DD-PBE0 gives amorphous indium silicon zinc oxide (In:Si:Zn = 3:1:2 in atomic ratio) with interstitial hydrogen (EF = E_CBM, μ = ½E(H2)) (remark: a learned potential made the glass; not checked against measurements) a standard deviation over samples of the formation energy at the most stable site (charge +1) of 0.11 eV and a standard deviation over samples of the formation energy at the most stable site (charge -1, counting only the hydride at -1) of 0.25 eV.